Computed values

(0001) face of beta-Si₃N₄ bearing 6.0 NH₂ and 6.0 NH species per square nanometre, surface N atom (bonded to 2 H, and to Si of the adsorbate; accepting an H bond from N, donating an H bond to N; 0.9 Å above the adsorbate-free surface's top heavy atom) beside reacted SiCl2 (turned into Cl2H2NSi (with NH2 from the slab, on Si)), coverage 0.67 per nm²
functional: HSE06 ΔSCF on r2SCAN+rVV10 geometries
remark: its lab check passed, but had no case like this; other products may be lower
N 1s XPS peak position on a binding-energy scale zeroed at the adsorbate-free surface's vacuum level and calibrated with one measured line: 402.58 eV
ΔE_B(N 1s) relative to the substrate line: 2.15 eV